adsorbed ZnF on Ru(0001) was studied in rev-vdW-DF2 (remark: this method missed its lab check), where its formation energy relative to Zn(s), HF(g) and H2(g) equals -1.04 eV.
F interstitial defect in amorphous InGaZnO4 (site of a twofold-coordinated fluoride anion at charge -1, F–Ga and F–In distances of 1.93 and 2.13 Å respectively, Fermi energy at the conduction band edge, with respect to ½F2) was studied in HISS (remark: a learned potential made the glass; not checked against measurements; one site in one model), where its formation energy in charge state -1 equals -4.06 eV.